Simulation summary

When one impact of a neutral 25 eV Ar atom on hydroxylated monoclinic HfO2(-111), with 2.3 terminal OH, 2.3 bridging OH and 2.3 H2O per nm² (incident along the normal, aimed at a point 0.1 Å from the highest Hf atom, on a line that passes 1.78 Å from O 1.0 Å below the top and 0.10 Å from Hf 2.1 Å below the top, slab at 0 K) is calculated with r2SCAN molecular dynamics (remark: the total energy wasn't well conserved; one trajectory, not a mean), the greatest recoil energy of any of the slab's O atoms is 2.13 eV, the greatest recoil energy of any of the slab's Hf atoms is 10.88 eV and the greatest recoil energy of any of the slab's H atoms is 0.26 eV.